Within DFT-LDA, Sn2SSe3 [No. 164] (+0.5% biaxial strain in the (0001) plane) is found to have a conduction-band effective mass of 0.32 m_e. SnSrLi2S4 [No. 121] was studied in PBE+D3(BJ), where its conduction-band effective mass equals 0.73 m_e. Al3GaSc2N6 [No. 8] (+1% uniaxial strain along [100]) was studied in GGA-PBEsol, where its conduction-band effective mass equals 0.43 m_e. Within DFT-LDA, lithium calcium aluminium fluoride (LiCAF) (+1.5% biaxial strain in the (0001) plane, other dimensions held) is found to have a conduction-band effective mass of 0.57 m_e. Within GGA-PBE, TiHfPb2O6 [No. 87] (remark: doubtful) is found to have a conduction-band effective mass of 0.90 m_e. CSi2N4 [No. 11] was studied in GFN1-xTB (tight binding), where its conduction-band effective mass equals 0.86 m_e. Within GGA-PBEsol, AlGa5P6 [No. 156] (+0.5% uniaxial strain along [1-100]) (remark: doubtful) is found to have a conduction-band effective mass of 0.17 m_e. Within LAK, a 2D sheet of BiSrSe2F is found to have a conduction-band effective mass of 0.14 m_e. Within GGA-PBEsol, SnTiCa2O6 [No. 87] is found to have a conduction-band effective mass of 0.71 m_e. Within PW91, Li16Sb2N8O [No. 148] is found to have a conduction-band effective mass of 0.43 m_e. Pb2Si3C5 [P3m1] was studied in optB88-vdW, where its conduction-band effective mass equals 0.37 m_e. Sr2AlNbO6 (strontium aluminum niobate) [No. 123] (-0.75% uniaxial strain along [100]) was studied in GGA-PBEsol (remark: doubtful), where its conduction-band effective mass equals 0.39 m_e. SnSi7C8 [No. 160] was studied in GFN1-xTB (tight binding), where its conduction-band effective mass equals 0.83 m_e. In experiments on Si3N4 (amorphous), the electron mass is 0.5 m_e (film, approximate value). Within PBE+D3, willemite-II Si3N4 [I-43d] (remark: doubtful: the k-points may have missed a band edge, or a crossing of bands) is found to have a conduction-band effective mass of 0.83 m_e. Within GGA-PBEsol, CaSb2O6 (calcium metaantimonate) [No. 162] (on the lattice of PbSb2O6) is found to have a conduction-band effective mass of 0.39 m_e. Within r²SCAN, beta-quartz germanium(IV) oxide [No. 180] is found to have a conduction-band effective mass of 0.40 m_e. Within DFT-LDA, Li2BiSbO6 [R3] (+0.8% biaxial strain in the (0001) plane) is found to have a conduction-band effective mass of 0.43 m_e. ZnMgGe2O6 [No. 146] (+1.2% uniaxial strain along [11-20]) was studied in mBJ, where its conduction-band effective mass equals 0.38 m_e. Within GGA-PBEsol, NaLi7O4 [Cm] (+1% biaxial strain in the (010) plane) is found to have a conduction-band effective mass of 0.65 m_e. Within rVV10, SnSe (stannous selenide) [No. 63] (-0.5% uniaxial strain along [100]) (remark: doubtful) is found to have a conduction-band effective mass of 0.22 m_e. cubic CsPbBr3 [Pm-3m] (+1.5% biaxial strain in the (001) plane) was studied in LAK, where its conduction-band effective mass equals 0.26 m_e. Within GGA-PBE, Ti2Si3C5 [No. 156] is found to have a conduction-band effective mass of 0.70 m_e. PbCsClBr2 [No. 123] (-3% uniaxial strain along [100]) was studied in GGA-PBE, where its conduction-band effective mass equals 0.23 m_e. A 2D sheet of Sb2Se2Te was studied in revPBE+SOC, where its conduction-band effective mass equals 0.11 m_e.